Calculated properties

formula & space group & method & average Na-site bond length (4 nearest neighbors) [Å] \\
\hline
NaPS₃ & #12 & DFT (PBE) & 2.909 \\